A neutral Te vacancy in CdHgSTe (P3m1) (36-atom cell) was studied in HSE06, where its theoretical largest spacing between adjacent energy levels near the Fermi level equals 0.853 eV and its theoretical energy gap between occupied and unoccupied states equals 0.853 eV. The (110) surface of CoNiCu2 (Pmmm) (8.1 Å film) was studied in LDA, where its net magnetization equals 0.51 Bohr magnetons per atom. Within PET-OMAD-S (machine-learned potential), PbAuNa (Fmmm, no. 69) is found to have a bulk modulus B of 43 GPa. The (11-20) face of Sn4GeSeTe4 (R3m, no. 160) (d_slab = 4.3 Å) was studied in WC (remark: doubtful: it includes the strain energy of another functional's geometry), where its surface formation energy equals 0.31 J/m². Si-site Sn (next to 4 Si and 4 Zr) in C49 ZrSi2 (1-in-20 doping, with +1.2% equibiaxial strain parallel to (001)) was studied in PBE, where its near-Fermi-level density of states (DOS, window half-width ≈ 0.4 eV) equals 0.262 states/eV per atom. The (11-20) face of Ga2NP (P3m1, no. 156) (d_slab = 7.0 Å) was studied in PBE, where its theoretical E_g^dir equals 1.159 eV. The (11-20) surface of CoPd (R-3m) (8.0 Å film) was studied in PBE, where its surface formation energy equals 1.68 J/m². Within PBE, the (11-20) surface of Nb3CN2 (P-6m2) (9.0 Å film) is found to have a surface formation energy of 2.71 J/m².